Simulation summary

Formula  System  Functional  Remark  log10 of the rate constant for desorption in s⁻¹ at 200 °C  log10 of the rate constant for desorption in s⁻¹ at 300 °C  log10 of the rate constant for desorption in s⁻¹ at 400 °C
Al(Me-amd)(CH3)2 adsorbed on Al/Cu-terminated η2-CuAl(001) (axes b < c < a)  Me-amd: N,N'-dimethylacetamidinate  detailed balance with unit sticking on optB88-vdW//rev-vdW-DF2  the same calculation in rev-vdW-DF2 missed its lab check on binding energies  -0.8  3.1  5.8